Computed values

PBEsol gives orthorhombic Sr2ScTaO6 (Amm2, no. 38) (+5.4% shear, axes [001] and [100]) (remark: doubtful) a harmonic mean of the directional hole effective masses of 1.520 m₀.